First-principles data

Within r2SCAN+rVV10, monoclinic CsInP2Se7 (space group C2, no. 5) is found to have a ΔE(VB1–VB2) of 0.14 eV.
Within r2SCAN+rVV10, orthorhombic ordered Sn0.5Ge0.5S (space group Pmn21, no. 31) is found to have a bulk modulus B of 32 GPa.
orthorhombic EuPdTl2 (space group Cmcm, no. 63) was studied in r²SCAN, where its perceptual lightness L* equals 80, its CIELAB red-green coordinate a* equals -3, its CIELAB b* equals 4 and its C* (CIELAB color) equals 4.
Sr3N2 (space group C2/m) was studied in r²SCAN, where its hole mass along the b-axis equals 1.5 m₀, its hole effective mass along c equals 1.5 m₀ and its hole effective mass along a* equals 4.7 m₀.
La2Ag4ZnAl3 (space group P-4m2) was studied in r²SCAN, where its computed energy gap equals 0.00 eV.
Within r²SCAN, rhombohedral silver(I) nitrate (space group R3m, no. 160) is found to have a Vzz at the O nucleus of 21.3 ×10²¹ V/m², an EFG asymmetry parameter η at the O site of 0.78, a size of the O NMR quadrupolar coupling CQ of 13.2 MHz and a highest O NQR frequency of 3.61 MHz.
Within r2SCAN+rVV10, triclinic C6H5BKN3 (space group P-1, no. 2) is found to have an electron effective mass of 11.00 m₀.
Sn(PO4)(OH) (space group P-1) was studied in r²SCAN, where its E_f equals -1.97 eV/atom.
Within r²SCAN, ScRuIn5 (space group P4/mmm) is found to have a R at λ = 450 nm of 56 %, a R at λ = 550 nm of 52 %, a R at λ = 633 nm of 52 % and a R at λ = 650 nm of 52 %.
Within HSE06, triclinic MgNb4VO12 (space group P1, no. 1) is found to have a computed energy gap of 1.69 eV.
Within r2SCAN+U, rhombohedral BiFeIn2O6 (space group R3, no. 146) is found to have a me* (DOS) of 13 m₀, an electron effective density of states (Nc) at 300 K of 1.1e+21 cm⁻³, a splitting between the lowest CB and the next like-spin CB of 0.01 eV, a valence-band hole effective mass of 2.8 m₀, a hole DOS mass mdh of 3.3 m₀ and a VB effective density of states at 300 K of 1.5e+20 cm⁻³.
Within r²SCAN, tetragonal Ru2MnAl (space group P4/mmm, no. 123) is found to have an E_f of -0.46 eV/atom.
Within r²SCAN, orthorhombic PbErCuS3 (space group Cmcm, no. 63) is found to have a me* (DOS) of 2.0 m₀, an electron effective density of states (Nc) at 300 K of 7.2e+19 cm⁻³, a CB1–CB2 separation of 0.28 eV, a valence-band hole effective mass of 1.8 m₀, a hole DOS mass mdh of 3.5 m₀ and a VB effective density of states at 300 K of 1.6e+20 cm⁻³.
rhombohedral Ce4ZrO10 (space group R-3m, no. 166) was studied in r2SCAN shifted to the HSE06 gap, where its ordinary index no at 589 nm (E ⊥ c) equals 2.48 and its RI at 589 nm (along c) equals 2.51.
tetragonal Y2RuPt (space group P4/mmm, no. 123) was studied in r²SCAN, where its ε′(633 nm) equals -1.5 and its Im(ε) at 633 nm equals 11.
Within r2SCAN+rVV10, rhombohedral Rb4LaNp3Se8 (space group R-3m, no. 166) is found to have a mean atomic volume of 32.5 A^3/atom.